| crystal | symmetry | method | remark | highest Γ-point phonon frequency [cm-1] |
|---|---|---|---|---|
| MgZr3As | #221 | HSE06 | without LO-TO splitting | 397 |
| Ti3Se | #167 | MACE-MPA-0 (machine-learned potential) | without LO-TO splitting | 329 |